When cubic TiCoPdAl in F-43m is calculated with r2SCAN+rVV10, the formation energy is -0.65 eV atom⁻¹.